DFT results

We ran PBE+D3(BJ) on Sn5SbAs6 in Cm, no. 8 (under biaxial strain of +1% in the (100) plane, other dimensions fixed) and found that its density of states within about 0.4 eV of the Fermi energy is 0.397 states/eV per atom.
When SnSi3O8 in P3m1, no. 156 is calculated with DFT (LDA), the calculated minimum vertical band gap is 3.231 eV.
When PbSi5C3Ge3 in P3m1, no. 156 (under uniaxial strain of +2.25% in the [1-100] direction) is calculated with GFN1-xTB (tight binding), the density of states within about 0.4 eV of the Fermi energy is 0.103 states/eV per atom, the E_strained − E_unstrained is 3.120 meV/atom and the σ_uniaxial (tensile > 0) is 2.434 GPa.
When GeSiCSn in R3m, no. 160 is calculated with r²SCAN+rVV10, the density of states within about 0.2 eV of the Fermi energy is 0.318 states/eV per atom and the ⟨vF⟩ is 8.898 10⁵ m/s.